At the DFT (r2SCAN) level, KTaO3 (Pm-3m) shows a crystal density of 7.01 g/cm3, a decomposition energy (negative if stable) of -86 meV atom⁻¹ and a cohesive energy of 6.39 eV/atom. Experiment gives it a density of 7.022 g/cm³ (cubic perovskite, calculated from crystal structure). According to r2SCAN+rVV10, NaAgAl₂Se₄ (No. 82) has a crystal density of 4.14 g/cm3, a decomposition energy (negative if stable) of 15 meV atom⁻¹ and a cohesive energy of 3.77 eV/atom. At the DFT (r2SCAN) level, CaBAsO5 (C2/c) shows a crystal density of 4.49 g/cm3, a decomposition energy (negative if stable) of 155 meV atom⁻¹ and a cohesive energy of 5.39 eV/atom. Measurements on CaBAsO5 (hexagonal) find a density of 3.7 g/cm³. According to DFT (r2SCAN), IrGe (No. 62) has a crystal density of 14.05 g/cm3, a cohesive energy of 5.84 eV/atom and an electronic density of states at the Fermi level N(E_F) of 0.521 per eV per atom. At the r2SCAN+rVV10 level, AlSbO3 (P6322) shows a crystal density of 4.71 g/cm3, a decomposition energy (negative if stable) of 1 meV atom⁻¹ and a cohesive energy of 5.43 eV/atom. According to DFT (r2SCAN), Ta₂VC₃ (No. 164) has a crystal density of 11.85 g/cm3, a decomposition energy (negative if stable) of 48 meV atom⁻¹, a cohesive energy of 7.85 eV/atom and an electronic density of states at the Fermi level N(E_F) of 0.31 per eV per atom. According to r2SCAN+U, Bi₄Fe₈O₁₉ (No. 10) has a crystal density of 6.63 g/cm3 and a decomposition energy (negative if stable) of 34 meV atom⁻¹. According to DFT (r2SCAN), Hf₂Se (No. 194) has a crystal density of 11.56 g/cm3, a decomposition energy (negative if stable) of -43 meV atom⁻¹, a cohesive energy of 6.02 eV/atom and an electronic density of states at the Fermi level N(E_F) of 0.35 per eV per atom. According to r2SCAN+rVV10, AgTaF₈ (No. 60) has a crystal density of 5.67 g/cm3, a decomposition energy (negative if stable) of 28 meV atom⁻¹ and a cohesive energy of 4.40 eV/atom. According to r2SCAN+rVV10, PbSb2O6-type SrSb₂O₆ (No. 162) has a crystal density of 5.49 g/cm3, a decomposition energy (negative if stable) of -86 meV atom⁻¹ and a cohesive energy of 4.87 eV/atom. At the DFT (r2SCAN) level, CuNi₂O₄ (No. 227) shows a crystal density of 6.09 g/cm3, a decomposition energy (negative if stable) of -15 meV atom⁻¹, a cohesive energy of 4.51 eV/atom and an electronic density of states at the Fermi level N(E_F) of 0.62 per eV per atom. At the DFT (r2SCAN) level, Sc₃Sb₂Se (No. 71) shows a crystal density of 5.32 g/cm3, a decomposition energy (negative if stable) of 20 meV atom⁻¹, a cohesive energy of 4.63 eV/atom and an electronic density of states at the Fermi level N(E_F) of 0.37 per eV per atom. According to DFT (r2SCAN), Si₃N₄ (No. 12) has a crystal density of 2.98 g/cm3, a decomposition energy (negative if stable) of 134 meV atom⁻¹ and a cohesive energy of 5.89 eV/atom. In the lab, Si3N4 (hexagonal) shows a cohesive energy of 5.93 eV per atom (atomization energy from thermochemical data at 298 K). In the lab, Si3N4 (phase not stated) shows a density of 3.184 g/cm³. At the r2SCAN+U level, wolframite-type NiWO₄ shows a crystal density of 7.91 g/cm3 and a decomposition energy (negative if stable) of -62 meV atom⁻¹. According to DFT (r2SCAN), Ti5N6 (Cmcm) has a crystal density of 5.02 g/cm3, a decomposition energy (negative if stable) of 65 meV atom⁻¹, a cohesive energy of 6.49 eV/atom and an electronic density of states at the Fermi level N(E_F) of 0.33 per eV per atom. At the DFT (r2SCAN) level, Ga2Mo3O12 (R-3) shows a crystal density of 3.68 g/cm3, a decomposition energy (negative if stable) of -3 meV atom⁻¹ and a cohesive energy of 5.38 eV/atom. According to DFT (r2SCAN), Nb₆RhIn (No. 200) has a crystal density of 9.03 g/cm3, a decomposition energy (negative if stable) of 30 meV atom⁻¹, a cohesive energy of 5.95 eV/atom and an electronic density of states at the Fermi level N(E_F) of 1.12 per eV per atom. At the r2SCAN+rVV10 level, Ta₃Pd₆Hg₂ (No. 59) shows a crystal density of 14.34 g/cm3, a decomposition energy (negative if stable) of 31 meV atom⁻¹, a cohesive energy of 5.18 eV/atom and an electronic density of states at the Fermi level N(E_F) of 0.51 per eV per atom. At the vdW-DF3-opt2 level, AlGeTe (R-3m) shows a crystal density of 4.43 g/cm3 and a decomposition energy (negative if stable) of 17 meV atom⁻¹. According to DFT (r2SCAN), Ti₅Ru₄ (No. 164) has a crystal density of 8.08 g/cm3, a decomposition energy (negative if stable) of 39 meV atom⁻¹, a cohesive energy of 6.12 eV/atom and an electronic density of states at the Fermi level N(E_F) of 0.44 per eV per atom. According to DFT (r2SCAN), CsLa₅Ni₁₂Ge₁₂ (No. 123) has a crystal density of 7.24 g/cm3, a decomposition energy (negative if stable) of 70 meV atom⁻¹, a cohesive energy of 4.66 eV/atom and an electronic density of states at the Fermi level N(E_F) of 0.68 per eV per atom. At the r2SCAN+rVV10 level, Na₂Pd₂In (No. 164) shows a crystal density of 5.76 g/cm3, a decomposition energy (negative if stable) of 64 meV atom⁻¹, a cohesive energy of 3.04 eV/atom and an electronic density of states at the Fermi level N(E_F) of 0.33 per eV per atom. At the r2SCAN+U+rVV10 level, ThTaMoO₆ (No. 33) shows a crystal density of 8.59 g/cm3 and a decomposition energy (negative if stable) of 27 meV atom⁻¹. According to r2SCAN+rVV10, Rb₂CaHfO₄ (No. 13) has a crystal density of 5.95 g/cm3, a decomposition energy (negative if stable) of 2 meV atom⁻¹ and a cohesive energy of 5.62 eV/atom.